CHCHNCH surface species on a NiAl(100) slab with aluminum termination by rev-vdW-DF2 -> minimum adsorbate–surface C–Al distance 2.11 Å, minimum adsorbate–surface N–Al distance 1.95 Å, d_C–H of the adsorbed species 1.10 Å, intramolecular C–C bond length of the adsorbed species 1.43 Å, d_max(C-N) within the adsorbate 1.51 Å
CH₃CH(CH₂)CH₃ on θ-CuAl₂(101), Al/Cu termination by rev-vdW-DF2 -> minimum adsorbate–surface C–Al distance 2.01 Å, longest intra-adsorbate C-C bond length 1.54 Å